Calculated properties

Crystal & System & Functional & Remark & Ta 4f7/2 core-level shift with respect to the substrate line [eV] & Initial-state Ta 4f7/2 chemical shift referenced to the substrate signal [eV] & Final-state contribution to the Ta 4f7/2 core-level shift relative to the substrate peak [eV] \\
\hline
bare θ-TaN(0001), ending in Ta & surface Ta atom (bonded to 3 N, and to Mo of the adsorbate; level with the adsorbate-free surface's top heavy atom) beside reacted MoCl5 (split into Cl2Mo (on Ta) and 3 × Cl (on Ta)), at a coverage of 1.12/nm² & r²SCAN ΔSCF on r²SCAN+rVV10 geometries & its lab check passed, but had no case like this; the surface is metastable, as it has a lower form; other products may be lower & -1.27 & -0.96 & -0.31 \\